DFT results

With r2SCAN+U, we obtain for Na₂MnU₂(C₂O₄)₆·4H₂O (No. 2) an avg. Bader vol. (Na) of 9.4 Å³, an avg. Bader vol. (Mn) of 10.4 Å³, an avg. Bader vol. (U) of 15.7 Å³, an avg. Bader vol. (H) of 1.8 Å³, an avg. Bader vol. (C) of 5.0 Å³ and an avg. Bader vol. (O) of 15.7 Å³.